First-principles data

At the DFT-r2SCAN level, Au-197 Mossbauer data on Cu₆AuZn (P6̄m2, #187) shows a QS(Au) of 0.45 mm/s, a Vzz(Au) of 4.24 ×10²¹ V/m² and a (Vxx − Vyy)/Vzz at the Au site of 0.00. At the DFT-r2SCAN level, Au-197 Mossbauer data on AuIrS₂ (R3̄m, #166) shows a QS(Au) of -5.23 mm/s, a Vzz(Au) of -49.3 ×10²¹ V/m² and a (Vxx − Vyy)/Vzz at the Au site of 0.00. According to r2SCAN+rVV10, Ir-193 Mossbauer data on La₄IrNSe₂ (P2/m, #10) has a QS(Ir) of 6.25 mm/s, a Vzz(Ir) of 40.0 ×10²¹ V/m² and a (Vxx − Vyy)/Vzz at the Ir site of 0.26. According to DFT-r2SCAN, the 193Ir Mössbauer spectrum of LaNi2Ir (R-3m) has a QS(Ir) of 2.64 mm/s, a Vzz(Ir) of 17.1 ×10²¹ V/m² and a (Vxx − Vyy)/Vzz at the Ir site of 0.00. At the r2SCAN+rVV10 level, the 197Au Mössbauer spectrum of RbAu3Se2 (P-3m1) shows a QS(Au) of -4.01 mm/s, a Vzz(Au) of -37.7 ×10²¹ V/m² and a (Vxx − Vyy)/Vzz at the Au site of 0.13. According to DFT-r2SCAN, Au-197 Mossbauer data on Sr₆NiAu₂ (R3̄, #148) has a QS(Au) of -0.25 mm/s, a Vzz(Au) of -2.39 ×10²¹ V/m² and a (Vxx − Vyy)/Vzz at the Au site of 0.00. According to r2SCAN+rVV10, Ir-193 Mossbauer data on Ni₃IrTe₈ (C2/m, #12) has a QS(Ir) of 1.45 mm/s, a Vzz(Ir) of 9.36 ×10²¹ V/m² and a (Vxx − Vyy)/Vzz at the Ir site of 0.19. At the DFT-r2SCAN level, Au-197 Mossbauer data on CaAu₂Zn₂In (P3̄m1, #164) shows a QS(Au) of 2.01 mm/s, a Vzz(Au) of 19.0 ×10²¹ V/m² and a (Vxx − Vyy)/Vzz at the Au site of 0.00. According to DFT-r2SCAN, the 193Ir Mössbauer spectrum of La6NiIr2 (P21/c) has a QS(Ir) of -3.93 mm/s, a Vzz(Ir) of -25.5 ×10²¹ V/m² and a (Vxx − Vyy)/Vzz at the Ir site of 0.12. At the DFT-r2SCAN level, Au-197 Mossbauer data on Ag₂AuV₃S₆ (P6̄2m, #189) shows a QS(Au) of -4.32 mm/s, a Vzz(Au) of -40.7 ×10²¹ V/m² and a (Vxx − Vyy)/Vzz at the Au site of 0.02. According to DFT-r2SCAN, Au-197 Mossbauer data on MnNi₂AuN (P4/mmm, #123) has a QS(Au) of -0.49 mm/s, a Vzz(Au) of -4.62 ×10²¹ V/m² and a (Vxx − Vyy)/Vzz at the Au site of 0.18. At the DFT-r2SCAN level, Au-197 Mossbauer data on Ti₆AuBi (Pm3̄, #200) shows a QS(Au) of -0.11 mm/s, a Vzz(Au) of -1.04 ×10²¹ V/m² and a (Vxx − Vyy)/Vzz at the Au site of 0.00.